First-principles data

| Compound | Space group | System | Theory | Remark | Net spin on the atom (in its Voronoi cell) [electrons] |
|---|---|---|---|---|---|
| Si | - | Pd_Si defect, charge +1, spin 1/2, about C3v symmetry, nucleus: Si with 3 Si at 2.34 Å and 1 Pd at 2.40 Å, with the most spin | DD-PBE0 on HSE06 geometries | - | 0.258 |
| 4H-SiC | P63mc | O on C's site next to a vacancy of Si, 4H polytype, charge +1, spin 3/2, on the hexagonal site of C and the quasi-cubic site of Si, about Cs symmetry, nucleus: C with 4 Si at 1.86 to 1.95 Å, 3.12 Å from the atom with the most spin | r²SCAN on HSE06 geometries | a state with opposed spins is lower; not HSE06's ground state | 0.051 |